Calculated properties

Q: What does rev-vdW-DF2 give for the dissociation of adsorbed CH3CHCHC(CH3)O into adsorbed CH3CCHC(CH3)O and H on the Al/Sc-terminated Al3Sc(111) surface (remark: not checked against measurements)?
A: The ΔE_rxn (species adsorbed separately) is -0.17 eV.

Task: estimate the r2SCAN+rVV10 result for MoCl5 adsorbed on a full inhibitor layer of acetic acid (bound by AcOH + OH* → C2H3O2* + H2O; 4.1 per nm²), less one molecule per cell, on a-TiO2 (4.1 OH/nm²) (supercell area of 1.46 nm²) (remark: not checked against measurements; one patch of a glass that a learned potential made).
Answer: E_ads of the molecule (negative = bound) -1.22 eV

Q: What does r2SCAN+rVV10 give for the reaction [C5H7O2]* + Ru(tmm)(CO)3 → [C5H7O2]Ru(tmm)(CO)2* + CO (Ru(tmm)(CO)3 = tricarbonyl(trimethylenemethane)ruthenium) at a full inhibitor layer of acetylacetone (enol) (bound by Hacac + OH* → C5H7O2* + H2O; 2.8 per nm²) on Cu2O(100) with 5.6 bridging OH per nm² (a model of copper's native oxide) (1.43 nm² cell) (remark: an unconfirmed saddle)?
A: The d(Ru–O) of the reacting pair at the TS is 2.64 Å and the d(Ru–C) of the reacting pair at the TS is 2.57 Å.

Q: What does optB86b-vdW on r2SCAN geometries give for a tungsten atom occupying a silicon lattice site (WSi) in TaSi2 in P6222 (rich limits from the elemental reference phases or the onset of spontaneous vacancy formation, neglecting secondary compound phases) (remark: not checked against measurements)?
A: The defect formation energy of dissolved W, Ta-rich chemical potentials, bulk W reference is 1.81 eV and the defect formation energy of dissolved W, Si-rich chemical potentials, bulk W reference is 2.49 eV.

Q: What does transition-state theory on r2SCAN+rVV10 give for MoO2Cl2 adsorbed on a full inhibitor layer of acetylacetone (enol) (bound by Hacac → C5H7O2* + H*; 0.7 per nm²) on a-SiO2 (4.1 OH/nm²) (supercell area of 1.45 nm²) (remark: not checked against measurements; one patch of a glass that a learned potential made; the slab has a lower form; with estimated vibrations)?
A: The kB T² d ln k_des/dT for molecular desorption at 400 °C is 0.78 eV, the log10(A_des / s⁻¹) for molecular desorption at 400 °C is 16.4, the log10 of the molecular desorption rate constant in s⁻¹ at 250 °C is 8.9, the log10 of the molecular desorption rate constant in s⁻¹ at 400 °C is 10.6 and the log10 of the molecular desorption rate constant in s⁻¹ at 550 °C is 11.6.

Q: What does DFT (PBEsol) give for anatase TiO2 co-doped with 1 Zn and 2 Ta on Ti sites per 8 formula units (most stable ordering identified (Cm), optimized at zero stress) (remark: not checked against measurements)?
A: The ω_min of the optical phonons at Γ (24-atom cell, nonanalytic term excluded) is 48 cm⁻¹ and the highest Γ-point optical phonon frequency (24-atom cell, without LO-TO splitting) is 881 cm⁻¹.

Q: What does rev-vdW-DF2 give for SiCl4 adsorbed on bare TiN(100) (coverage 0.86 per nm², intact) (remark: the same calculation in r2SCAN+rVV10 missed its lab check; at best metastable, as a reacted form is lower in r2SCAN+rVV10)?
A: The adsorbate binding energy Eb (more negative = stronger binding) is -1.94 eV.

Task: estimate the binary-encounter-Bethe (BEB) theory on Hartree-Fock orbitals with an ωB97M-V threshold result for gaseous NMe3 (name: trimethylamine) (remark: not checked against measurements).
Answer: electron energy at the peak of the ionisation cross section 76 eV

Q: What does r2SCAN meta-GGA give for an extra Ru atom in fluorosilicate glass (SiOF) with 7% F (q = -1, average of the lowest-energy sites of the cells) (remark: the glass is a bond-switching model)?
A: The q_Bader(Ru) is -0.30 e and the total magnetization is 1 Bohr magnetons.

Task: estimate the r2SCAN+rVV10 result for the etch step *AlF + *F → AlF2(g) (the Al is an adatom, and takes F from the terrace) on Al(111) with 0.9 F per nm² on its terrace (1.10 nm² cell) (remark: the saddle may be that of another motion).
Answer: aluminum-fluorine distance in the transition-state geometry, for the bond that forms 3.60 Å, Al–F distance at the saddle point, shorter of two bonds broken by the reaction 1.69 Å, Al-F distance at the transition state, a bond that the reaction breaks, longer of two 3.50 Å and lower bound on the imaginary-mode wavenumber of the transition state 30 cm⁻¹

Task: estimate the r2SCAN+rVV10 result for the reaction Ru(tmm)(CO)3 → C7H5O3Ru* + H* (by C-H scission, on the surface's metal atoms; Ru(tmm)(CO)3 = tricarbonyl(trimethylenemethane)ruthenium) on Ru(0001), with a quarter layer of O in hcp hollows (2×2) (1.01 nm² cell) (remark: not checked against measurements).
Answer: reaction energy with the products still adsorbed and the surface annealed, referenced to the separated reactants -2.56 eV

Q: What does DFT (PBEsol) give for P42/nmc-phase ZrO2 whose cation sites are 6.25% Al and whose O sites are 1.56% vacant, the vacancies compensating the dopant (in-plane cell vectors of the polar phase's (111) plane scaled by +1% biaxial strain, own orientation of lowest energy, one special quasi-random Zr30Al2O63 cell) (remark: the same calculation in r2SCAN+rVV10 missed its lab check; the tetragonal cell is distorted, and is tetragonal only on average)?
A: The one third of the trace of the static dielectric tensor at fixed strain is 45.8, the static relative permittivity perpendicular to the film plane, strain held fixed, 4-fold axis inclined about 55° to the normal is 38.8, the lowest principal clamped static permittivity ε^S is 21.2, the intermediate principal static dielectric constant (strain-clamped) is 49.3 and the maximum principal value of the clamped static dielectric tensor (constant strain) is 66.8.

Q: What does rev-vdW-DF2 give for the elementary step CH2NCH* → CH2NC* + H* on the N-terminated (10-11) surface of ε-phase TaN (remark: not checked against measurements)?
A: The ΔE_rxn (species adsorbed separately) is 0.20 eV.

Task: estimate the r2SCAN+rVV10 result for the reaction Si4H10(g) → Si2H5* + Si2H5* (dissociative adsorption; the two halves go to facing atoms of two dimer rows) at whichever two nearby dimer atoms give the lowest path (bare Si and bare Si) on clean Si(001)-2×1 (2.36 nm² cell) (remark: not checked against measurements; a state with two lone dangling bonds may have a lower, spin-polarized form).
Answer: reaction energy relative to the separated reactants -2.56 eV

Task: estimate the B2GP-PLYP-D3(BJ)//ωB97X-D3(BJ) result for the gas-phase dissociative electron attachment e⁻ + Mo(NtBu) → Mo + NtBu⁻ (remark: not checked against measurements; a ground state's spin is unsure; spin-contaminated).
Answer: thermodynamic energy threshold E_thr at 0 K 3.49 eV

Q: What does r2SCAN-D4/SMD//B3LYP-D4 give for the aqueous reaction H2SO4 + Ge(OH)3(OSiH3) → S(O)2(OH)(OGe(OH)3) + SiH3(OH) (undissociated molecules at 1 mol/L in pure water, no explicit solvent) (remark: checked against only a few measurements)?
A: The Gibbs free energy change for the reaction at 25 °C is 6.1 kJ mol⁻¹.

Q: What does r2SCAN+rVV10 give for a free-standing (010) film of 2 cation layers cut from non-polar orthorhombic (Pbcn) HfO2 (indexed on a 4.9 × 5.7 × 5.2 Å cell, bare) (remark: the same calculation in HSE06 missed its lab check; the k-mesh can miss a band edge)?
A: The bulk-referenced ionization potential (average of the two surfaces) is 7.87 eV.

Q: What does r2SCAN with HSE06 band edges + a polaron self-interaction correction give for an arsenic atom occupying a silicon lattice site (AsSi) in Si2CN4 in Aea2 (remark: may be too deep; a charge may not be stable; the host's gap may be too narrow; this method missed its lab check)?
A: The E(+/0) - E_VBM is 2.47 eV, the E_CBM - E(+/0) is 3.30 eV, the E(0/−) - E_VBM is 2.60 eV and the E_CBM - E(0/−) is 3.17 eV.

Task: estimate the optB88-vdW//rev-vdW-DF2 result for adsorbed IrCl2 on the Si-terminated (011) facet of IrSi (axes chosen so that b < a < c) (remark: the same calculation in rev-vdW-DF2 missed its lab check).
Answer: formation energy relative to Ir(s), HCl(g) and H2(g) -1.13 eV

Q: What does CCSD(T)//ωB97X-D3(BJ) give for the gas-phase dissociation AlMeBr → AlMe + Br (remark: not checked against measurements)?
A: The 0 K bond dissociation energy is 2.86 eV.

Q: What does rev-vdW-DF2 give for the reaction CH3C(CH)CH* → CH3C(C)CH* + H* on Si-terminated Mo3Si(110) (remark: this method missed its lab check)?
A: The activation barrier relative to the adsorbed reactant is 0.72 eV.

Q: What does r2SCAN+rVV10 give for H/Mo(110) with 4.8 H atoms nm⁻² adsorbed on the originally clean surface (cell area 0.84 nm²) (remark: from a provisional projection)?
A: The ICOHP(H-Mo), mean for added H bonded to 3 Mo is -1.59 eV and the ICOBI bond index of the H–Mo bonds, averaged over added H with Mo coordination number 3 is 0.23.

Q: What does ωB97M-V//ωB97X-D3(BJ) give for bond scission in a free HfCl(NH2)2 molecule to form HfCl(NH2) and NH2 (remark: not checked against measurements; the spin-orbit correction may lower a closed shell slightly too much)?
A: The 0 K bond dissociation energy is 4.36 eV.

Task: estimate the ωB97M-V//ωB97X-D3(BJ) result for Al(CH3)2Cl + SiH4 → Al(SiH3)(CH3)Cl + CH4 (silylation, gas phase).
Answer: Eckart tunneling coefficient of the highest-lying transition state at 100 °C 5.3, Eckart tunneling coefficient of the highest-lying transition state at 200 °C 2.5, Eckart tunneling coefficient of the highest-lying transition state at 300 °C 1.8 and Eckart tunneling coefficient of the highest-lying transition state at 400 °C 1.5